| compound | system | method | remark | result |
|---|---|---|---|---|
| P42/mnm MnF2(110) on R-3m SrCN2(01-12) | - | r2SCAN+rVV10 with HSE06 band edges | - | valence band offset E_v(MnF₂) − E_v(SrCN₂) -1.44 eV; conduction band offset E_c(MnF₂) − E_c(SrCN₂) -1.03 eV |
| bcc chromium(100) on top of hexagonal silicon nitride (101̄0) | - | r2SCAN+rVV10 | - | shortest nearest-neighbour distance across the interface 2.03 Å; interface dipole potential step ΔV -1.95 eV |
| Fm-3m NaBr(100) on Pm-3m CsBr(110) | - | r2SCAN+rVV10 | - | ideal work of separation (W_sep) 0.286 J/m^2; shortest nearest-neighbour distance across the interface 3.11 Å; interface dipole potential step ΔV 0.898 eV |
| Fm-3m Ar(100) on I-42m Ag2ZnSnS4(001) | - | r2SCAN+rVV10 with HSE06 band edges | - | valence band offset E_v(Ar) − E_v(Ag₂ZnSnS₄) -5.53 eV; conduction band offset E_c(Ar) − E_c(Ag₂ZnSnS₄) 3.56 eV |
| tin selenide (100) (Pnma) on top of zinc-blende beryllium telluride (110) | - | r2SCAN+rVV10 | - | ideal work of separation (W_sep) 0.250 J/m^2; shortest nearest-neighbour distance across the interface 3.52 Å; interface dipole potential step ΔV 0.117 eV |
| orthorhombic molybdenum trioxide (100)/orthorhombic rubidium trisulfide (010) heterointerface | - | r2SCAN+rVV10 with HSE06 band edges | - | valence band offset E_v(MoO₃) − E_v(Rb₂S₃) -2.05 eV; conduction band offset E_c(MoO₃) − E_c(Rb₂S₃) -1.24 eV |
| hexagonal cadmium(0001) on top of cubic yttrium oxide (110) | - | r2SCAN+rVV10 with HSE06 band edges | this method failed a lab check: a barrier's change between two metals on one substrate | n-type Schottky barrier height 2.10 eV; p-type Schottky barrier height 3.58 eV |
| D022 Al₃Nb | partner: Mg(0001), face: (1 1 0) | r2SCAN+rVV10 | - | work of adhesion to Mg(0001) (r2SCAN+rVV10) 2.27 J/m^2; W_ad/W_coh with Mg(0001) (r²SCAN+rVV10) 1.60 |